a-InGaZnO4 (cooling rate 270 K/ps), Zn atom (neighbours O at 1.93, 1.97 and 1.98 Å; nearest metal Ga at 2.93 Å; 1.94 Å from the defect) at an O vacancy (charge +1; the missing O was bonded to 1 In and 2 Zn; nearest metals Zn at 1.9 Å, Zn at 2.0 Å, In at 2.7 Å, Ga at 3.6 Å and Zn at 3.6 Å); LAK on r2SCAN geometries (remark: a learned potential made the glass; this form is never the stable one in HSE06); net s spin on the atom (in its PAW sphere) 0.056 electrons; net p spin on the atom (in its PAW sphere) 0.048 electrons; net d spin on the atom (in its PAW sphere) 0.000 electrons
amorphous ternary oxide containing indium and zinc in a mole ratio of 2 to 1, In atom (neighbours O at 2.08, 2.09 and 2.10 Å; nearest metal Zn at 3.19 Å; 1.75 Å from the defect) with the most spin in its sphere at an O vacancy (charge +1; the missing O was bonded to 4 In; nearest metals In at 1.7 Å, In at 2.4 Å, In at 2.5 Å, In at 2.8 Å and Zn at 3.6 Å); HSE06 on r2SCAN geometries (remark: a learned potential made the glass; it may ionize in a larger cell; this form is never the stable one in HSE06); net s spin on the atom (in its PAW sphere) 0.138 electrons; net p spin on the atom (in its PAW sphere) 0.079 electrons; net d spin on the atom (in its PAW sphere) 0.004 electrons
a-InGaZnO (In:Ga:Zn = 1:2:1), In atom (neighbours O at 2.15, 2.16, 2.19, 2.22, 2.27 and 2.29 Å; nearest metal Ga at 2.99 Å; 7.05 Å from the defect) at an O vacancy holding one H (charge 0; as H on metal; the missing O was bonded to 1 In and 2 Ga; nearest metals Ga at 1.9 Å, Ga at 1.9 Å, Zn at 3.0 Å, Ga at 3.1 Å and Ga at 3.2 Å); HSE06 on r2SCAN geometries (remark: a learned potential made the glass; this form is never the stable one in HSE06); net s spin on the atom (in its PAW sphere) 0.005 electrons; net p spin on the atom (in its PAW sphere) 0.003 electrons; net d spin on the atom (in its PAW sphere) 0.001 electrons
a-InGaZnO (In:Ga:Zn = 1:3:2), H atom (neighbours In at 2.25 Å (which has 4 O); nearest O at 2.32 and 2.63 Å) with the most spin in its sphere at interstitial H (charge 0; as H on metal; nearest metals In at 2.2 Å, Ga at 2.7 Å, Ga at 2.9 Å, Zn at 3.0 Å and Zn at 3.0 Å); r2SCAN (remark: a learned potential made the glass; this form is never the stable one in HSE06); net s spin on the atom (in its PAW sphere) 0.321 electrons